First-principles data

We ran harmonic transition-state theory on optB88-vdW//rev-vdW-DF2 on the reaction Al(N(CH3)2)3Cl* → Al(N(CH3)2)3* + Cl* on Al/Cu-terminated θ-CuAl2(101) (remark: the same calculation in rev-vdW-DF2 missed its lab check on barriers; the surface itself rearranges) and found that its base-10 logarithm of the forward reaction rate constant in s⁻¹ at 200 °C is 5.5, its base-10 logarithm of the forward reaction rate constant in s⁻¹ at 300 °C is 7.0 and its base-10 logarithm of the forward reaction rate constant in s⁻¹ at 400 °C is 8.1. When extra H atom at an interstitial site near the amorphous La₂O₃/amorphous SiO₂ interface (site in a-SiO₂ at 4.2 Å from interface no. 1, bound to 1 O in the +1 state and to 1 Si in the -1 state) is calculated with r²SCAN (remark: one site in one model; not converged with the cell's size; its depth differs with its charge; the same calculation in HSE06 missed its lab check), the Fermi level above the amorphous La₂O₃ VBM at which charge states +1 and -1 have equal formation energy is 2.43 eV. We ran r²SCAN molecular dynamics on one impact of a neutral 12 eV H atom on p(2×2) asymmetric-dimer model of clean Si(100) (perpendicular impact, aimed 1.79 Å laterally from a surface Si at the very top and 0.84 Å from a deeper Si 1.4 Å beneath the top, 0 K slab, at the instant of greatest force on the projectile) (remark: one trajectory, not a mean) and found that its force felt by the impacting particle is 19.7 eV/Å, its separation between the projectile and its nearest Si neighbour is 1.07 angstrom and its kinetic energy E_kin of the bombarding particle is 9.49 eV. We ran harmonic transition-state theory on optB88-vdW//rev-vdW-DF2 on the dissociation of adsorbed Ni(PF₃)₄ into adsorbed Ni(PF₃)₃ and PF₃ on the Al/Ni-terminated NiAl(110) surface bearing 7.3 CH₃ per nm² (lateral cell area: 1.64 nm²) (remark: the same calculation in rev-vdW-DF2 missed its lab check on clean surfaces' barriers; may be too fast, as any rise to the separated fragments isn't counted) and found that its base-10 logarithm of the forward reaction rate constant in s⁻¹ at 200 °C is 1.0, its base-10 logarithm of the forward reaction rate constant in s⁻¹ at 300 °C is 3.3, its base-10 logarithm of the forward reaction rate constant in s⁻¹ at 400 °C is 4.9 and its log10 of the unblocked reaction probability per gas-surface encounter at 300 °C (no blocking by the layer) is -8.1. When (001)-oriented polar orthorhombic Hf₀.₅Zr₀.₅O₂ (space group Pca2_1) between short-circuited titanium-terminated TiN(111) electrodes (8 cation planes thick, ordered alloy, rock-salt TiN strained to fit the film, abrupt single-domain model, polarization counted from cubic fluorite, with 1/2 O removed and 1/2 F added for each outermost cation at its top interface, polarized toward the top interface) is calculated with TASK on r²SCAN+rVV10 geometries (remark: not checked against measurements), the out-of-plane electric field in the film (negative when opposite to the polarization) is -1.1 MV/cm. When the product complex of the gas-phase ligand exchange Pt(CH2CHCH2)2 + SiCl(CH3)3 → Pt(CH2CHCH2)Cl + Si(CH2CHCH2)(CH3)3 (singlet) is calculated with ωB97X-D3(BJ), the entropy minus the summed entropies of the isolated reactants, all at 1 bar and 298 K is -165.5 J/(mol K) and the sum of Hirshfeld atomic charges Σq over the fragment from reactant 1 is 0.29 e. We ran LAK on r²SCAN geometries on a Zn atom (bonded to 4 O at 1.91 to 2.14 Å) in amorphous Ga-Zn oxide (Ga:Zn = 1:2) (defect-free, quenched sample 5) (remark: such values missed their lab check; a learned potential made the glass) and found that its ⁶⁷Zn quadrupolar coupling constant C_Q is 25.5 MHz. We ran LAK on r²SCAN geometries on an O atom (bonded to 1 In, 2 Ga and 1 Zn; 2.92 Å from the defect) at an O vacancy holding two H (charge +2; as one H on metal and a hydroxyl; the missing O was bonded to 1 In, 1 Ga and 1 Zn; nearest metals Zn at 1.9 Å, Ga at 2.1 Å, In at 2.9 Å, Ga at 3.3 Å and Ga at 3.3 Å) in a-In–Ga–Zn–O with cation ratio In:Ga:Zn = 1:2:1 (remark: such values missed their lab check; a learned potential made the glass; the sign means little, as η is near 1) and found that its ¹⁷O quadrupole coupling constant (C_Q) is 2.48 MHz. When interstitial H near the interface of amorphous SiO2 on β-Ga2O3(010) (5.3 Å into the β-Ga2O3 from interface 2, bonded to 1 O at charge +1, bonded to 1 O at charge -1) is calculated with HSE (remark: one site in one model; the H stays a proton, with its electrons on the stack's own atoms), the net magnetic moment (spin only) in charge state -1 is 0.00 Bohr magnetons, the H–O bond length, the shortest bond of the H atom, in charge state -1 is 0.965 angstrom and the IAO atomic charge of H for the defect in charge state -1 is 0.39 e. When an ordered monolayer of the sulfonic acid C8H18O3S (R-SO3H → RSO3* + ½ H2, R = octyl) on bare TiN(100) (3.74 molecules per nm², 1 per cell) is calculated with rev-vdW-DF2 (remark: not checked against measurements), the per-molecule reaction energy ΔEr (from the uncoated surface and gaseous reactant, ΔEr < 0 favorable) is -3.15 eV, the reaction energy per unit area relative to the uncoated surface and gas-phase molecules (negative = favorable) is -11.8 eV/nm² and the work function Φ of the uncoated substrate is 3.20 eV. We ran DLPNO-CCSD(T)/CBS//B3LYP-D4 plus ωB97M-V/SMD solvation on the SiH(SiH₃)₂-SiH₃ + HO₂⁻ reaction in water (Si–Si bond oxidation, silicon cluster model) (2 extra explicit H2O, [etchant] = 1 M, multistep oxidation, not the lowest path found) (remark: this method missed its lab check) and found that its ΔG‡ at 25 °C (maximum rise in G from the reactants or any prior minimum) is 53.0 kJ mol⁻¹. When the reaction Rh(acac)(cod)* → Rh(CH3C(O)CHC(CH2)O)(cod)* + H* on Rh(111) precovered with 7.6 O per nm² (1.57 nm² cell, acac: acetylacetonate, cod: 1,5-cyclooctadiene) is calculated with optB88-vdW//rev-vdW-DF2 (remark: the same calculation in rev-vdW-DF2 missed its lab check on clean surfaces' barriers; the layer has a lower arrangement that the search missed; the layer rearranges into a higher form than its reference, and a lower one may exist; the search may have missed a lower arrangement of the layer; any barrier to entering the layer is left out), the transition-state energy relative to the gas-phase reactant is -0.88 eV.